DFT results

At the DFT (r2SCAN) level, trigonal ScZnAlGe$_2$ (space group P3m1, No. 156) shows an electronic DOS at the Fermi energy of 0.17 per eV per atom. According to DFT (r2SCAN), CaGa3Ge (space group Cm) has an electronic DOS at the Fermi energy of 0.23 per eV per atom. According to DFT (r2SCAN), AgAu12Al6 (space group R-3) has an electronic DOS at the Fermi energy of 0.27 per eV per atom. At the r²SCAN+U level, monoclinic CaLaMn$_2$O$_6$ (space group P2$_1$/m, No. 11) shows an electronic DOS at the Fermi energy of 0.13 per eV per atom. According to DFT (r2SCAN), tetragonal Ag$_3$Zn$_{12}$Al (space group P4/mmm, No. 123) has an electronic DOS at the Fermi energy of 0.30 per eV per atom. According to DFT (r2SCAN), Sc4IrAg (space group F-43m) has an electronic DOS at the Fermi energy of 0.95 per eV per atom. At the DFT (r2SCAN) level, BaMgPt2Zn (space group I-4m2) shows an electronic DOS at the Fermi energy of 0.33 per eV per atom. According to DFT (r2SCAN), orthorhombic Yb$_3$Cu$_4$Si$_4$ (space group Immm, No. 71) has an electronic DOS at the Fermi energy of 1.28 per eV per atom. At the DFT (r2SCAN) level, monoclinic Hf$_2$Ga$_2$Al (space group C2/m, No. 12) shows an electronic DOS at the Fermi energy of 0.40 per eV per atom. According to DFT (r2SCAN), rhombohedral Hf$_3$Rh$_4$Zn (space group R$\bar{3}$m, No. 166) has an electronic DOS at the Fermi energy of 0.79 per eV per atom. At the DFT (r2SCAN) level, orthorhombic V$_5$CoRu$_6$ (space group Cmmm, No. 65) shows an electronic DOS at the Fermi energy of 0.75 per eV per atom. At the DFT (r2SCAN) level, tetragonal Ba$_2$TaNb$_4$O$_9$ (space group P4/mmm, No. 123) shows an electronic DOS at the Fermi energy of 0.14 per eV per atom. At the DFT (r2SCAN) level, tetragonal NiRh$_4$Pd (space group P4/mmm, No. 123) shows an electronic DOS at the Fermi energy of 1.43 per eV per atom. According to DFT (r2SCAN), Ca2RuInN (space group P4/mmm, No. 123) has an electronic DOS at the Fermi energy of 0.26 per eV per atom. At the DFT (r2SCAN) level, Gd3AlC (space group Pm-3m) shows an electronic DOS at the Fermi energy of 0.083 per eV per atom. At the DFT (r2SCAN) level, monoclinic Pt$_3$Ga$_5$Ge (space group C2/c, No. 15) shows an electronic DOS at the Fermi energy of 0.40 per eV per atom.